First-principles data

compound, space group, functional, electronic permittivity, refractive index, birefringence, reflectance below the gap, electronic polarisability [Å³ per formula unit]
Zr7O11N2, "P1, triclinic", HSE06, 5.14, 2.27, 0.020, 0.150, 32.5